Computed values

DFT-r2SCAN gives ordered Ga0.5Al0.5P (Pmc2_1, orthorhombic) a net spin moment of 0.00 Bohr magnetons per atom.

DFT-PBEsol gives Al2BePd3 (Cmmm, orthorhombic) a net spin moment of 0.00 Bohr magnetons per atom.

r2SCAN+rVV10 gives Cd6Mg2Ca (Immm, orthorhombic) a net spin moment of 0.00 Bohr magnetons per atom.

r2SCAN+rVV10 predicts that Pd3SrO4 (Pm-3n, cubic) has a net spin moment of 0.00 Bohr magnetons per atom.

DFT-r2SCAN predicts that K2Sc12Ge3PS11 (Ama2) has a net spin moment of 0.00 Bohr magnetons per atom.

DFT-r2SCAN gives Sn3CaF12 (P1, triclinic) a net spin moment of 0.00 Bohr magnetons per atom.

DFT-r2SCAN gives Ni3B (Pnma) a net spin moment of 0.00 Bohr magnetons per atom.

DFT-r2SCAN predicts that MoBiTlO5 (C2/m, monoclinic) has a net spin moment of 0.00 Bohr magnetons per atom.

r2SCAN+U gives V2Ni5O8 (Immm, orthorhombic) a net spin moment of 0.40 Bohr magnetons per atom.

DFT-r2SCAN predicts that TiSi2P2SeS (Pnma, orthorhombic) has a net spin moment of 0.00 Bohr magnetons per atom.

DFT-r2SCAN gives B19 IrW a net spin moment of 0.00 Bohr magnetons per atom.

r2SCAN+rVV10 gives Sn2Mg4Th3As8 (R-3m, rhombohedral) a net spin moment of 0.00 Bohr magnetons per atom.

DFT-r2SCAN gives Cs4Li4Cu2Ga2Se5S3 (P2) a net spin moment of 0.00 Bohr magnetons per atom.

r2SCAN+rVV10 gives Bi2Th (P4/nmm, tetragonal) a net spin moment of 0.00 Bohr magnetons per atom.

DFT-r2SCAN predicts that Bi2Lu2Sr9Se9 (C2/m, monoclinic) has a net spin moment of 0.00 Bohr magnetons per atom.

DFT-r2SCAN gives WTi3N6 (Fdd2, orthorhombic) a net spin moment of 0.00 Bohr magnetons per atom.

DFT-r2SCAN gives ordered In0.5Al0.5F2 (C2/c, monoclinic) a net spin moment of 0.00 Bohr magnetons per atom.

r2SCAN+rVV10 predicts that BiAl2As (I-42d, tetragonal) has a net spin moment of 0.00 Bohr magnetons per atom.

DFT-r2SCAN gives TaTi3O3N (Amm2, orthorhombic) a net spin moment of 0.00 Bohr magnetons per atom.

r2SCAN+rVV10 predicts that Nb2GeC MAX phase (P63/mmc) has a net spin moment of 0.00 Bohr magnetons per atom.

DFT-HSE06 gives NiMg4Cu4O9 (Cm, monoclinic) a net spin moment of 0.00 Bohr magnetons per atom.

r2SCAN+rVV10 predicts that NbOBr3 (P-421m) has a net spin moment of 0.00 Bohr magnetons per atom.

DFT-PBEsol predicts that Sc11ZnN12 (Cmmm, orthorhombic) has a net spin moment of 0.00 Bohr magnetons per atom.

r2SCAN+rVV10 gives RhZn15Te16 (I-42m, tetragonal) a net spin moment of 0.03 Bohr magnetons per atom.

DFT-r2SCAN predicts that Lu4Si9O3N14 (Cm, monoclinic) has a net spin moment of 0.00 Bohr magnetons per atom.

DFT-r2SCAN gives Ru8Ca4SrBaSi8 (P4mm, tetragonal) a net spin moment of 0.00 Bohr magnetons per atom.

DFT-r2SCAN gives InAuTe2 (R-3m, rhombohedral) a net spin moment of 0.00 Bohr magnetons per atom.

r2SCAN+U+rVV10 gives Ti3WP6O24 (R3, rhombohedral) a net spin moment of 0.00 Bohr magnetons per atom.

r2SCAN+rVV10 gives CaCu2SiS4 (I-42m) a net spin moment of 0.00 Bohr magnetons per atom.

r2SCAN+rVV10 gives villiaumite (sodium fluoride) a net spin moment of 0.00 Bohr magnetons per atom.

DFT-r2SCAN predicts that Sc3O (P6_3/mcm, hexagonal) has a net spin moment of 0.00 Bohr magnetons per atom.

DFT-r2SCAN gives Zr7Ba2O16 (R-3, rhombohedral) a net spin moment of 0.00 Bohr magnetons per atom.